WTi3O8 (P2/m), neutral W-on-Ti antisite (site 1 of 2), 24-atom cell, from the pure elements by vdW-DF2 (remark: doubtful: it includes the strain energy of another functional's geometry) => ΔEf 3.63 eV
ordered Mg₀.₅Zn₀.₅GaAlO₄ (Imm2, No. 44), neutral missing O atom (V(O)) (next to 2 Al, 1 Ga and 1 Mg), 28-atom supercell, referenced to the pure elements by DFT-r2SCAN => ΔEf 6.60 eV
Pb3SeTe2 (P-1), neutral Te vacancy (site 2 of 3), 24-atom cell, from the pure elements by DFT-PBEsol (remark: doubtful) => ΔEf 2.14 eV
FeCoAs4 (P2/m), neutral As vacancy (next to 1 As, 2 Co and 1 Fe), 24-atom cell, from the pure elements by DFT-r2SCAN (remark: doubtful: it includes the strain energy of another functional's geometry) => ΔEf 2.80 eV
Sr₂IrAuIn₄ (Amm2, No. 38), neutral missing In atom (V(In)) (12-fold site), 32-atom supercell, referenced to the pure elements by DFT-r2SCAN => ΔEf 1.75 eV
Co₁₃Pd (Cm, No. 8), neutral missing Co atom (V(Co)) (site 1 of 13), Pd-rich case, periodic cell with 42 atoms by MACE-MPA-0 (machine-learned potential) => ΔEf 1.84 eV
Sr₃NbTi₂O₉ (Cmmm, No. 65), neutral missing O atom (V(O)) (site 2 of 4), 30-atom supercell, referenced to the pure elements by DFT-PBEsol => ΔEf 5.96 eV
Pt₇Al (Fm-3m, No. 225), neutral missing Al atom (V(Al)), Al-rich case, periodic cell with 32 atoms by vdW-DF-cx (remark: doubtful: it includes the strain energy of another functional's geometry) => ΔEf 3.30 eV
Sc₂IrAg (Fm-3m, No. 225), neutral missing Sc atom (V(Sc)), 32-atom supercell, referenced to the pure elements by DFT-HSE06 (remark: doubtful: it includes the strain energy of another functional's geometry) => ΔEf 3.19 eV
Pd₂AuAgSn₄ (P2/m, No. 10), neutral Au on the Sn site (Au(Sn)) (next to 1 Ag, 2 Au and 3 Pd), 32-atom supercell, referenced to the pure elements by DFT-PBEsol => ΔEf 1.09 eV
Mg₆NiO₈ (Fm-3m, No. 225), neutral Mg self-interstitial (Mgᵢ), 30-atom supercell, referenced to the pure elements by DFT (LDA) (remark: doubtful: it includes the strain energy of another functional's geometry) => ΔEf -3.51 eV
Sc₃TiN₄ (Cmmm, No. 65), neutral Ti on the Sc site (Ti(Sc)) (site 1 of 2), 32-atom supercell, referenced to the pure elements by DFT-PBEsol => ΔEf 0.62 eV
ordered In₀.₃₇₅Ga₀.₂₅Al₀.₃₇₅As (Cm, No. 8), neutral As on the Al site (As(Al)) (site 2 of 3), 48-atom supercell, referenced to the pure elements by DFT-r2SCAN => ΔEf 2.46 eV
TiCo₄Pt (F-43m, No. 216), neutral missing Pt atom (V(Pt)), 24-atom supercell, referenced to the pure elements by DFT-r2SCAN (remark: doubtful) => ΔEf 3.14 eV
SrZnSbF (P4/nmm, No. 129), neutral missing Sb atom (V(Sb)), 32-atom supercell, referenced to the pure elements by DFT-HSE06 (remark: doubtful: it includes the strain energy of another functional's geometry) => ΔEf 1.96 eV
Hf3ZrC4 (Pm-3m), neutral C vacancy (next to 4 Hf and 2 Zr), 32-atom cell, from the pure elements by DFT-PBEsol => ΔEf 1.28 eV
K₃Au₃As₂ (R-3m, No. 166), neutral K on the Au site (K(Au)), 32-atom supercell, referenced to the pure elements by DFT-PBEsol => ΔEf 1.05 eV
SrTeO₄ (C2/c, No. 15), neutral Sr on the Te site (Sr(Te)), 24-atom supercell, referenced to the pure elements by DFT-HSE06 (remark: doubtful: two programs disagree under PBEsol) => ΔEf 3.53 eV
KBi₂SbO₆ (R3, No. 146), neutral missing K atom (V(K)), 40-atom supercell, referenced to the pure elements by r2SCAN+D3(BJ) => ΔEf 3.67 eV
Sc₂In₂S (R-3m, No. 166), neutral In on the Sc site (In(Sc)), 35-atom supercell, referenced to the pure elements by DFT-HSE06 (remark: doubtful: it includes the strain energy of another functional's geometry) => ΔEf 1.59 eV
ordered Sn₀.₅Ge₆.₅C (Cm, No. 8), neutral missing C atom (V(C)) (site 1 of 2), 48-atom supercell, referenced to the pure elements by DFT-r2SCAN => ΔEf -2.06 eV
IrBiSb (P-1), neutral Ir-on-Sb antisite, 36-atom cell, from the pure elements by DFT-PBEsol => ΔEf 3.48 eV
Ba₂YAg₃Bi₄ (P-4m2, No. 115), neutral Bi on the Ag site (Bi(Ag)) (4-fold site), 30-atom supercell, referenced to the pure elements by PET-OMat-S (machine-learned potential) => ΔEf 0.27 eV
KBiSSe (R3m), neutral Se vacancy, 28-atom cell, from the pure elements by DFT-r2SCAN => ΔEf 2.35 eV